First-principles data

crystal	symmetry	system	functional	result
In1 Ni2 Y1	R-3m, #166	-	WC	near-Fermi-level density of states (DOS, window half-width ≈ 0.2 eV) 0.632 states/eV per atom; ⟨vF⟩ 4.825 10⁵ m/s
ordered In0.5Al0.5P0.25Sb0.75	R3m, #160	-3% biaxial strain in the (0001) plane	LDA	near-Fermi-level density of states (DOS, window half-width ≈ 0.2 eV) 0.086 states/eV per atom